According to r2SCAN+rVV10//rev-vdW-DF2, Zn(C₂H₅)₂ adsorbed on an Ir(111) slab already carrying 2.5 Me-amd per nm² (1.61 nm² cell, Me-amd: N,N'-dimethylacetamidinate) (remark: the same calculation in rev-vdW-DF2 missed its lab check on clean surfaces; an adsorbed state may be short-lived) has a surface binding energy of the adsorbate, E_b (negative if bound) of -1.55 eV.
According to r2SCAN+rVV10//rev-vdW-DF2, IrCl3 adsorbed on Si-terminated IrSi(011) (axes b < a < c) precovered with 7.6 CH3 per nm² (slab cell with a surface area of 1.57 nm²) (remark: the same calculation in rev-vdW-DF2 missed its lab check on clean surfaces; the layer rearranges into a higher form than its reference, and a lower one may exist; it may split as it lands) has a surface binding energy of the adsorbate, E_b (negative if bound) of -2.59 eV.
At the r2SCAN+rVV10 level, Cl2 adsorbed on a free monolayer of WS2 (coverage 0.72 per nm², intact) (remark: not checked against measurements) shows an adsorption energy, negative when adsorption is favourable of -0.25 eV.
According to r2SCAN+rVV10//rev-vdW-DF2, an AlF₃ adsorbate on Al-terminated Al₃Ta(110) bearing 8.6 C atoms nm⁻² (slab cell with a surface area of 1.4 nm²) (remark: the same calculation in rev-vdW-DF2 missed its lab check on clean surfaces; the surface itself rearranges; the layer rearranges into a lower form than its reference; the layer has a lower arrangement that the search missed; may include a further rebuilding of the surface) has a surface binding energy of the adsorbate, E_b (negative if bound) of -3.36 eV.
According to RPBE-D3//r2SCAN+rVV10, CH4 adsorbed on GaAs(100)-(2×2), ending in As dimers with one H each (coverage 0.78 per nm², intact) (remark: not checked against measurements) has an adsorption energy, negative when adsorption is favourable of -0.17 eV.
According to RPBE//rev-vdW-DF2, O3 adsorbed on Rh(211) precovered with 1.7 (MeCp) per nm² (1.78 nm² cell) (remark: the same calculation in rev-vdW-DF2 missed its lab check on clean surfaces; an adsorbed state may be short-lived; it may split as it lands; the layer has a lower arrangement that the search missed) has a surface binding energy of the adsorbate, E_b (negative if bound) of -2.63 eV.
At the r2SCAN+rVV10//rev-vdW-DF2 level, N₂O on Mo(110) with 10.7 preadsorbed O atoms per nm² (slab cell with a surface area of 1.12 nm²) (remark: the same calculation in rev-vdW-DF2 missed its lab check on clean surfaces; the layer rearranges into a higher form than its reference, and a lower one may exist; an adsorbed state may be short-lived; it may split as it lands; the layer has a lower arrangement that the search missed) shows a surface binding energy of the adsorbate, E_b (negative if bound) of -1.93 eV.
At the ωB97M-V//r2SCAN+rVV10 level, Mo(CO)6 adsorbed on bare wurtzite ZnO(10-10) (coverage 0.75 per nm², intact) (remark: not checked against measurements) shows an adsorption energy, negative when adsorption is favourable of -1.43 eV.
According to r2SCAN+rVV10//rev-vdW-DF2, Ti(N(CH3)2)4 adsorbed on Si-terminated C54-TiSi2(111) precovered with 5.5 I per nm² (slab cell with a surface area of 1.82 nm²) (remark: the same calculation in rev-vdW-DF2 missed its lab check on clean surfaces) has a surface binding energy of the adsorbate, E_b (negative if bound) of -0.89 eV.
According to rev-vdW-DF2, CH₃CHCH₂ adsorbed on the Si-terminated CoSi₂(111) surface precovered with 16.1 Si atoms/nm² (slab cell with a surface area of 1.12 nm²) (remark: this method missed its lab check on clean surfaces) has a surface binding energy of the adsorbate, E_b (negative if bound) of -1.23 eV and a change in adsorbate binding energy from the clean surface (positive = weakened, negative = strengthened) of -0.58 eV.
At the RPBE-D3//r2SCAN+rVV10 level, InMe3 adsorbed on GaN(10-10), with one F on each top Ga and one H on each top N (1.01 intact molecules per nm²) (remark: not checked against measurements; at best metastable, as a reacted form is lower in r2SCAN+rVV10) shows an adsorption energy, negative when adsorption is favourable of -0.68 eV.
At the r2SCAN+rVV10//rev-vdW-DF2 level, adsorbed AlCl₂F on Al-terminated NiAl(100) (remark: the same calculation in rev-vdW-DF2 missed its lab check) shows a surface binding energy of the adsorbate, E_b (negative if bound) of -2.99 eV and a formation energy (reference phases: Al(s), HCl(g), HF(g), H₂(g)) of -6.35 eV.
At the RPBE//rev-vdW-DF2 level, Cu(P(CH3)3)(acac) adsorbed on Al-terminated θ-CuAl2(001) precovered with 1.6 acac per nm² (1.83 nm² cell, acac: acetylacetonate) (remark: the same calculation in rev-vdW-DF2 missed its lab check on clean surfaces; the surface itself rearranges; an adsorbed state may be short-lived; it may split as it lands) shows a surface binding energy of the adsorbate, E_b (negative if bound) of -0.98 eV.
At the RPBE-D3//r2SCAN+rVV10 level, hexafluoroacetylacetone (enol) adsorbed on a free monolayer of h-BN (0.74 intact molecules per nm²) (remark: not checked against measurements) shows an adsorption energy, negative when adsorption is favourable of -0.39 eV.
At the RPBE-D3//r2SCAN+rVV10 level, Pt(MeCp)Me3 adsorbed on amorphous HfO2 with 6.7 F per nm² (0.84 intact molecules per nm²) (remark: not checked against measurements; one small patch, and a learned potential made the glass; the surface is metastable, as it has a lower form) shows an adsorption energy, negative when adsorption is favourable of -1.04 eV.
At the rev-vdW-DF2//r2SCAN+rVV10 level, Hf(OEt)4 adsorbed on hydroxylated anatase TiO2(001), with 4.7 terminal OH per nm² (coverage 0.39 per nm², intact) (remark: not checked against measurements; the real surface's reconstruction is left out; counts from the monomer, though the vapour can be largely dimers) shows an adsorption energy, negative when adsorption is favourable of -2.22 eV.